crystal  space group  system  method  remark  result
trigonal In2AlSbAs2  P3m1  +1.6% biaxial (0001) strain at constant perpendicular cell length  PET-OMat-S+D3(BJ) (machine-learned potential)  without LO-TO splitting  highest Γ-point phonon frequency 335 cm-1
InBiPBr  -  sheet, +1% biaxial strain in its plane  PBEsol  without LO-TO splitting  highest Γ-point phonon frequency 248 cm-1
monoclinic Cs2HfS3  P21/m  -0.75% axial strain in the [001] direction  PBEsol  -  average electron effective mass 0.70 m₀
monoclinic Ge3SiO8  P2  +4.5% axial strain in the [100] direction  rigid-ion Morse (force field)  -  mean atomic volume 9.4 Å³/atom
Ba2LaAg5O6  C2/m  -  PBEsol  -  mean atomic volume 16.7 Å³/atom
orthorhombic Sn9Si7  Cmm2  -1.6% (001) biaxial strain  PBEsol  -  cell parameter a 8.403 Å; b lattice parameter 8.405 Å; unit cell dimension c 12.31 Å; ρ_calc 4.833 g/cm^3; mean NN distance 2.546 Å; smallest first-neighbour distance of tin 2.565 Å
hexagonal BaAlGaO3F2  P-62c  -  PBEsol  -  hole eff. mass (directional harmonic avg.) 1.880 m₀
orthorhombic KScHf2O6  Pmm2  -  PBE  -  ρ_calc 6.165 g/cm^3; mean NN distance 2.077 Å; cell parameter a 3.650 Å; b lattice parameter 7.905 Å; unit cell dimension c 5.013 Å; average distance from the Hf site to its 5 nearest neighbors 2.022 Å
tetragonal SrAl2HfO6  I-42m  -  HSE06  -  theoretical lowest direct band-gap energy E_dir 4.845 eV
rhombohedral CoAg  R-3m  +1.5% axial strain in the [0001] direction  PBEsol  -  mean lateral strain ε_lat -0.320 %
ZrW2  Fd-3m  -1.2% biaxial strain in the (001) plane  MACE-MPA-0 (machine-learned potential)  -  ΔE vs. the undeformed cell 5.348 meV per atom; mean in-plane stress σ_∥ (positive = tensile) -3.805 GPa
trigonal CuNiSe2  P3m1  -  PBEsol  -  formation energy from the elements -0.17 eV/atom
Zn2Sn2Se3Te3  Cm  -  RPBE+D3  -  theoretical VBM–CBM gap 0.00 eV
SnSi3C4  P-43m  -1% biaxial strain in the (111) plane  PBEsol  -  theoretical lowest direct band-gap energy E_dir 1.724 eV
cubic MgNi2Zn  Fm-3m  -  PBEsol  -  theoretical VBM–CBM gap 0.00 eV
monoclinic Co6HfZr2Si6  C2/m  +1% (100) biaxial strain  PBE  -  mean atomic volume 13.6 Å³/atom